DFT results

At the r2SCAN level, TiZr2HfN (P4/mmm, tetragonal) shows a width of hyperbolic range of 0.00 eV and a mean interband ε2 from 800 to 2500 nm of 40.
According to r2SCAN+rVV10, HfYLa2As4 (P2/m, monoclinic) has a width of hyperbolic range of 0.00 eV and a mean interband ε2 from 800 to 2500 nm of 2.7.
At the r2SCAN level, Cu3Mg2Ge (P63/mmc, hexagonal) shows a width of hyperbolic range of 0.00 eV and a mean interband ε2 from 800 to 2500 nm of 24.
According to r2SCAN, AgPd5La2 (I4/mmm, tetragonal) has a width of hyperbolic range of 0.00 eV and a mean interband ε2 from 800 to 2500 nm of 6.4.